First-principles data

the ordered Cd0.5Zn0.5S0.5Se0.5(010) surface (Pmc2_1) (14.1 Å slab) was studied in r2SCAN, where its CBM depth below vacuum equals 4.0 eV.

Within HSEsol, the (010) face of sinoite (disilicon dinitride oxide) (11.0 Å slab) is found to have a CBM depth below vacuum of 3.0 eV.